Computed values

- lone Zn adatom at an A-type step edge on the Zn(0001) surface: transition-state theory on RPBE with r2SCAN+rVV10's prefactor (remark: the same calculation in r2SCAN+rVV10 missed its lab check on barriers) hop frequency per pathway along the bottom of the step at 25 °C 1.3e+10 s⁻¹, hop frequency per pathway along the bottom of the step at 100 °C 3.8e+10 s⁻¹, hop frequency per pathway along the bottom of the step at 250 °C 1.3e+11 s⁻¹
- isolated In adatom at a close-packed step edge of Cu(100): transition-state theory on RPBE with r2SCAN+rVV10's prefactor (remark: the same calculation in r2SCAN+rVV10 missed its lab check on barriers) hop frequency per pathway along the bottom of the step at 25 °C 1.7e+10 s⁻¹, hop frequency per pathway along the bottom of the step at 100 °C 4.4e+10 s⁻¹
- single Al adatom at a B-type step on Al(111) with Ag in every other edge site: transition-state theory on RPBE with r2SCAN+rVV10's prefactor (remark: the same calculation in r2SCAN+rVV10 missed its lab check on barriers; the adatom is metastable, as it's lower once it enters or rearranges the surface; the added element's arrangement is assumed) hop frequency per pathway along the bottom of the step at 25 °C 1.2e+07 s⁻¹, hop frequency per pathway along the bottom of the step at 100 °C 1.6e+08 s⁻¹, hop frequency per pathway along the bottom of the step at 250 °C 2.8e+09 s⁻¹, hop frequency per pathway along the bottom of the step at 400 °C 1.4e+10 s⁻¹
- lone Mg adatom at a square-microfaceted A step on Au(111): transition-state theory on RPBE with r2SCAN+rVV10's prefactor (remark: the same calculation in r2SCAN+rVV10 missed its lab check on barriers; the adatom is metastable, as it's lower once it enters or rearranges the surface) hop frequency per pathway along the bottom of the step at 25 °C 420000 s⁻¹, hop frequency per pathway along the bottom of the step at 100 °C 1.1e+07 s⁻¹, hop frequency per pathway along the bottom of the step at 250 °C 4.9e+08 s⁻¹, hop frequency per pathway along the bottom of the step at 400 °C 3.9e+09 s⁻¹
- a single Bi adatom at an A step (with a square microfacet) of Ru(0001): transition-state theory on PBEsol (remark: the same calculation in r2SCAN+rVV10 missed its lab check on barriers) hop frequency per pathway along the bottom of the step at 25 °C 20000 s⁻¹, hop frequency per pathway along the bottom of the step at 100 °C 830000 s⁻¹, hop frequency per pathway along the bottom of the step at 250 °C 5.7e+07 s⁻¹, hop frequency per pathway along the bottom of the step at 400 °C 6e+08 s⁻¹
- isolated Mg adatom at a close-packed step edge of Nb(110): transition-state theory on r2SCAN+rVV10 with PBEsol's prefactor (remark: this method missed its lab check on barriers; the slab's magnetism may be an artefact) hop frequency per pathway along the bottom of the step at 25 °C 1.3e+10 s⁻¹, hop frequency per pathway along the bottom of the step at 100 °C 3.8e+10 s⁻¹
- isolated Pd adatom at a close-packed step edge of Ni(100): transition-state theory on r2SCAN+rVV10 with RPBE's prefactor (remark: this method missed its lab check on barriers) hop frequency per pathway along the bottom of the step at 25 °C 570000 s⁻¹, hop frequency per pathway along the bottom of the step at 100 °C 1.3e+07 s⁻¹, hop frequency per pathway along the bottom of the step at 250 °C 4.3e+08 s⁻¹, hop frequency per pathway along the bottom of the step at 400 °C 3e+09 s⁻¹